According to DFT (r2SCAN), an additional O atom in a-Ti<sub>42</sub>Si<sub>8</sub>N<sub>50</sub> (in one cell, at the most stable site, with nearby atoms Si 1.67, Ti 2.08, Ti 2.23 Å away, without zero-point energy) (remark: not checked against measurements; the glass itself settled at a site, which makes this unsure; a most stable site has a host atom moved to another place, and a lower one may have been missed; a learned potential made the glass) has a solution energy per atom at the most stable site relative to triplet O<sub>2</sub> gas of -5.23 eV. At the LAK ΔSCF on r2SCAN geometries level, an O atom (neighbours Ga at 1.84 Å (which has 4 O), Ga at 1.85 Å (4 O), Ga at 1.97 Å (5 O); 2.57 Å from the defect) at an O vacancy holding one H (charge +1; as H on metal; the missing O was bonded to 3 Ga; nearest metals Ga at 2.0 Å, Ga at 2.1 Å, Ga at 2.2 Å, In at 3.5 Å and In at 3.7 Å) in amorphous In-Ga oxide (In:Ga = 1:5) (remark: not checked against measurements; a learned potential made the glass; without the cell's charged background, about 0.2 eV higher per unit of positive charge) shows a XPS chemical shift ΔE<sub>b</sub> of the O 1s level relative to its mean in the defect-free film of 0.60 eV. At the CCSD(T)//ωB97X-D3(BJ) level, the gas-phase proton-transfer reaction WCl<sub>5</sub> + HBr → WBrCl<sub>4</sub> + HCl (remark: the same calculation in ωB97M-V missed its lab check on transition metals' reaction enthalpies; strong spin-orbit coupling is left out) shows a ΔH<sub>rxn</sub> at 298 K of -7.8 kJ mol⁻¹. According to r2SCAN on HSE06 geometries, Ni on Al's site in wurtzite AlN (P63mc) (charge 0, spin 3/2, about C3v symmetry, nucleus: N with 3 Al at 1.88 Å and 1 Ni at 1.95 Å, 1.95 Å from the atom with the most spin, mean of 4 alike) has a ¹⁴N nuclear quadrupole coupling constant of 1.28 MHz and a site spin magnetisation (Voronoi-cell integration) of 0.232 electrons. At the r2SCAN+rVV10//rev-vdW-DF2 level, the surface reaction N<sub>2</sub>O_ads → NO_ads + N_ads on Ru(0001) with 9.8 × 10¹⁴ cm⁻² of preadsorbed O (cell cross-section 1.02 nm^2) (remark: not checked against measurements) shows a ΔE of reaction with adsorbates at infinite separation of -0.97 eV. At the r2SCAN+rVV10 level, the etch step (*GeH)(*Si)2Si(OH) + HF(g) + H2O(g) → (*GeH)(*Si)2SiF + H2O(g) + H2O(g) (HF replacing OH, with H2O as the proton's relay) on Si<sub>0.5</sub>Ge<sub>0.5</sub>(100) with each Si–Ge dimer capped by OH at Si and H at Ge, alternating sides along the row (reacting Si initially bonded to O (1.66 Å), Si (2.35 Å), Si (2.36 Å) and Ge (2.47 Å), breaking the 1.66 Å bond, cell area 1.22 nm²) (remark: one random arrangement of the alloy; the saddle covers only part of the step) shows a Si-F distance at the transition state (a bond that the reaction forms) of 1.75 Å, a transition-state O-H distance, shorter of the two bonds made of 1.00 Å, a transition-state O-H distance, longer of the two bonds made of 1.52 Å, a scissile F–H bond length in the transition structure of 1.71 Å, a scissile O–H bond length in the transition structure of 1.05 Å and a scissile Si–O bond length in the transition structure of 1.75 Å. At the r2SCAN+rVV10 level, the band of the symmetric Si-C stretch of CH3 bonded to Si (one mode per cell) at the reacting site after the step SiMe3* → SiMe2* + Me* (earlier: SiMe3(NMe2) dissociates at its bond to NMe2) on clean (111) surface of iridium (supercell cross-section 1.0 nm²) (remark: the product may have lower forms) shows a mean bond length ⟨r⟩ of the stretching bonds of 1.884 Å and a longitudinal Cartesian force constant between the bonded atoms of 13.1 eV/Å². According to hybrid DFT (HSE06), an O vacancy near the interface of orthorhombic HfO2(100) on amorphous SiO2 (5.8 Å into the orthorhombic HfO2 from interface 1, at a site bonded to 3 Hf) (remark: one site in one model; this method missed its lab check) has a Fermi-contact term A<sub>iso</sub> for Hf-177, atom of highest spin density, q = +1 of 174.6 MHz.